According to r2SCAN, MgZnF4 (Cmmm) has a D_calc of 4.09 g/cm3, a ΔE vs. competing phases of 2 meV per atom and an atomisation energy per atom of 4.33 eV per atom.
According to r2SCAN, BaLaSiN3 (Cmce) has a D_calc of 6.02 g/cm3, a ΔE vs. competing phases of 85 meV per atom and an atomisation energy per atom of 5.51 eV per atom.
At the r2SCAN+rVV10 level, Mg2GeSiAs4 (I-4) shows a D_calc of 3.92 g/cm3, a ΔE vs. competing phases of 6 meV per atom and an atomisation energy per atom of 3.47 eV per atom.
At the r2SCAN+U level, Ti5Sn3O16 (P-4m2) shows a D_calc of 4.80 g/cm3 and a ΔE vs. competing phases of 52 meV per atom.
According to r2SCAN, CrB-type ScGa has a D_calc of 4.78 g/cm3, a ΔE vs. competing phases of -35 meV per atom, an atomisation energy per atom of 4.12 eV per atom and a DOS at the Fermi level of 0.65 per eV per atom.
At the r2SCAN level, La4RuCI2 (P-3m1) shows a D_calc of 6.47 g/cm3, an atomisation energy per atom of 4.91 eV per atom and a DOS at the Fermi level of 0.477 per eV per atom.
According to r2SCAN, Zn2Pt2SnO8 (C2/m) has a D_calc of 8.28 g/cm3, a ΔE vs. competing phases of 84 meV per atom and an atomisation energy per atom of 4.26 eV per atom.
At the r2SCAN level, NdOs3IrSb12 (R-3) shows a D_calc of 9.61 g/cm3 and a ΔE vs. competing phases of -8 meV per atom.
At the r2SCAN+U level, SrMgMo3O8 (P6_3mc) shows a D_calc of 4.81 g/cm3 and a ΔE vs. competing phases of 228 meV per atom.
According to r2SCAN, ZnGaGeN3 (P21) has a D_calc of 6.08 g/cm3, a ΔE vs. competing phases of 14 meV per atom and an atomisation energy per atom of 4.16 eV per atom.
According to r2SCAN, AgCu2PSe4 (I-42m) has a D_calc of 5.55 g/cm3, a ΔE vs. competing phases of 0 meV per atom and an atomisation energy per atom of 3.21 eV per atom.
According to r2SCAN, Ba3Te2O9 (P6_3/mmc) has a D_calc of 6.27 g/cm3, a ΔE vs. competing phases of -13 meV per atom and an atomisation energy per atom of 4.74 eV per atom.